Computed values

Be12Ti in I4/mmm by PET-OMat-S (machine-learned potential) => atomic volume 8.6 Å³ per atom
beta-CsSnBr3, +3% biaxial strain parallel to (001) by DFT (r2SCAN) => atomic volume 41.1 Å³ per atom